We ran HSE06 on Ga2TiO5 (space group Cmcm) and found that its theoretical minimum vertical gap between the valence and conduction bands is 4.72 eV and its theoretical electronic band gap E_g with SOC included is 4.63 eV.
When cubic Sr16Al24O49Se3 (space group F-43m) is calculated with r2SCAN, the density ρ is 3.21 g/cm^3 and the cohesive energy of the solid is 6.08 eV per atom.
We ran r2SCAN on orthorhombic Ni3RuGe2(102) (space group Pmc21) (non-spin-polarized) and found that its surface energy is 1.69 J m⁻².
We ran r2SCAN on cubic ZrCo4Al(100) (space group F-43m) and found that its surface energy is 2.28 J m⁻².
We ran PBEsol on Nb5Te4 (space group I4/m) and found that its density ρ is 8.45 g/cm^3, its decomposition energy ΔE_d (compound minus competing phases) is -6 meV atom⁻¹ and its density of states at the Fermi level is 0.59 per eV per atom.
When Sc8TiN6 (space group R-3) is calculated with r2SCAN+rVV10, the bulk modulus B_0 is 136 GPa.
We ran HSE06+D3 on tetragonal CuGa2AsSe2 (space group I-4m2) and found that its mean atomic volume is 21.5 Å³/atom.
We ran r2SCAN on orthorhombic Ga16Al16SbAs31(110) (space group Fmm2) and found that its surface energy is 1.33 J m⁻².
When the (100) facet of orthorhombic potassium metaplumbate (K2PbO3) (space group Cmc21) is calculated with r2SCAN+rVV10, the E_vac − E_VBM is 3.95 eV.
When rock salt lutetium monobismuthide (space group Fm-3m) is calculated with r2SCANh, the ΔE_f is -0.98 eV per atom.
We ran r2SCAN on Ho6Ni2Ga (space group Immm) and found that its minimum swap energy ΔE_swap over pairs of unlike atoms is 0.39 eV.
When C40 niobium disilicide (space group P6222) is calculated with r2SCAN, the ΔE_f is -0.53 eV per atom. In the lab, it shows a formation enthalpy of -0.477 eV/atom (298 K).
When cubic Mg24Ni7CoO32 (space group Pm-3m) is calculated with r2SCAN+U, the density ρ is 4.39 g/cm^3 and the decomposition energy ΔE_d (compound minus competing phases) is 0 meV atom⁻¹.
We ran r2SCAN on Co4Pt5 (space group I4/mmm) and found that its bulk modulus B_0 is 242 GPa.
When triclinic bismuth(III) azide (Bi(N3)3) (space group P-1) is calculated with DD-RSH-CAM with spin-orbit coupling, the theoretical energy by which the lowest direct gap exceeds the band gap with the DD-RSH-CAM functional is 0.04 eV.
We ran the study of doping limits (r2SCAN, against HSE06's band edges) on orthorhombic Ga2AlN3 (space group Imm2) and found that its CBM energy minus n-type Fermi-level pinning energy is -0.989 eV and its p-type pinning level E_pin − E_VBM is 0.20 eV.
When monoclinic Sc5S7(31-1) (space group C2/m) is calculated with r2SCAN, the surface energy is 0.64 J m⁻².
We ran r2SCAN on a dilute Bi impurity in β-zirconium monosilicide and found that its Bi solution enthalpy is 1.89 eV, its dissolution energy of bismuth at saturation is 2.15 eV and its Bi-induced volume change per dopant atom is 14.2 Å^3.
When rhombohedral Na2CuIn2(0001) (space group R-3m) is calculated with r2SCAN, the surface energy is 0.16 J m⁻².
We ran r2SCAN+rVV10 on tetragonal Pb4SnS5 (space group I4/mmm) and found that its ΔE_f is -0.62 eV per atom.
We ran HSE06 on cubic AcAlO3 (space group Pm-3m) and found that its theoretical minimum vertical gap between the valence and conduction bands is 5.60 eV, its density ρ is 8.79 g/cm^3 and its decomposition energy ΔE_d (compound minus competing phases) is -96 meV atom⁻¹.
When tetragonal Ga4SnAs2S(211) (space group I-42m) is calculated with r2SCAN+rVV10, the surface energy is 0.77 J m⁻².
When orthorhombic Sc11Ga20VO48 (space group F222) is calculated with r2SCAN (remark: the magnetic order is undecided), the net spin moment is 0.03 μB per atom.
We ran r2SCAN+U on Lu2NiMnO6 (space group P21/c) and found that its bulk modulus B_0 is 201 GPa.
We ran r2SCAN+rVV10 on tetragonal HoZrSb(001) (space group I4/mmm) and found that its vacuum work function is 2.60 eV.
When orthorhombic SrYPd2 (space group Amm2) is calculated with r2SCAN, the mean atomic volume is 24.7 Å³/atom.
We ran r2SCANh on BiMg24Al15N32 (space group P1) and found that its ΔE_f is -1.05 eV per atom.
We ran r2SCAN on cubic SmZn(110) (space group Pm-3m) and found that its vacuum work function is 3.32 eV.
When monoclinic Rb3AlO3 (space group C2/m) is calculated with r2SCAN, the mean atomic volume is 19.4 Å³/atom.
When a Ni_i center in cubic In3GaO6 (space group Ia-3) is calculated with r2SCAN, against HSE06's band edges, the deepest defect level measured from the nearest band edge is 1.36 eV.
When YCo3Ga2 (space group P6/mmm) is calculated with r2SCAN, the average energy of a set of vacancies is 1.01 eV.
When KSbO3-type Bi3Ir3O11(100) is calculated with r2SCAN (remark: on (100), next to Ir), the r2SCAN activation energy for dissociation of adsorbed H2 is 0.31 eV and the TS energy for H2 bond scission calculated with the r2SCAN meta-GGA is -0.48 eV.